First-principles data

Hg3PuO2F6 [Cmmm] by r2SCAN+rVV10 → other spins edge below the valence band top 0.00 eV, other spins edge above the conduction band bottom 0.03 eV
C14H24Cu2O22 [P-1] by r2SCAN+rVV10 → other spins edge below the valence band top 0.16 eV, other spins edge above the conduction band bottom 2.60 eV
Rb2Pu2TiSe6 [C2/m] by r2SCAN+rVV10 → other spins edge below the valence band top 1.24 eV, other spins edge above the conduction band bottom 0.34 eV
SrYb2O4 [Pnma] by r2SCAN → other spins edge below the valence band top 0.51 eV, other spins edge above the conduction band bottom 3.04 eV
Ba2Gd(CO3)2F3 [Pbcn] by r2SCAN → other spins edge below the valence band top 0.07 eV, other spins edge above the conduction band bottom 1.19 eV
C10H12CuN8S2 [P2_1/c] by r2SCAN+rVV10 → other spins edge below the valence band top 0.04 eV, other spins edge above the conduction band bottom 2.29 eV
MnFe7(PO4)8 [Pm] by r2SCAN+U → other spins edge below the valence band top 0.14 eV, other spins edge above the conduction band bottom 0.67 eV
NaLiCoBr4 [I-4] by r2SCAN+U+rVV10 → other spins edge below the valence band top 0.27 eV, other spins edge above the conduction band bottom 1.31 eV